AlBP2 (Pmc21)
functional: WC
remark: doubtful: it includes the strain energy of another functional's geometry
energy of mixing from BP and AlP in the P63mc structure: 207.6 meV/atom